First-principles data

monoclinic CN<sub>5</sub>V<sub>6</sub> (P2/m, monoclinic) (-1% equibiaxial strain in (001)) was studied in PBEsol, where its density of states within about 0.4 eV of the Fermi level equals 0.741 states/eV per atom, its energy relative to the unstrained cell equals 3.251 meV/atom and its mean in-plane stress, positive in tension equals -6.123 GPa.
wurtzite GaAs (P63mc) (+3.6% uniaxial strain along [11-20], other dimensions held) was studied in PBEsol, where its energy relative to the unstrained cell equals 11.25 meV/atom and its uniaxial stress, positive in tension equals 4.257 GPa.